Calculated properties

Within DFT (PBE), the (112̄0) face of AlAs₂Ga₂Sb [P3m1] (film thickness 6.3 Å) is found to have an electron affinity of 4.69 eV.